DFT results

Within r²SCAN, the Mg-Mn-Ga compound Mg2MnGa3 in R-3m, rhombohedral is found to have a volume of 16.9 Å³ per atom. the W-Ni compound WNi3 in P63/mmc, hexagonal (+3.6% isotropic strain within the (11-20) plane) was studied in r²SCAN, where its volume equals 12.2 Å³ per atom.